ordered Zr0.5Ti0.5CoNiZn (#115) by BEEF-vdW (remark: doubtful: it includes the strain energy of another functional's geometry) => energy of mixing ΔE_mix (reference states: TiCoNiZn and ZrCoNiZn, both in space group I-4m2) 5.912 meV/atom
ordered Zr0.25Ti0.75CoNiZn (#23) by PBEsol (remark: doubtful: the cell and its end members may not have kept one structure) => energy of mixing ΔE_mix (reference states: TiCoNiZn and ZrCoNiZn, both in space group I-4m2) 7.106 meV/atom
ordered Zr0.75Ti0.25CoNiZn (#121) by BEEF-vdW (remark: doubtful: it includes the strain energy of another functional's geometry) => energy of mixing ΔE_mix (reference states: TiCoNiZn and ZrCoNiZn, both in space group I-4m2) 1.099 meV/atom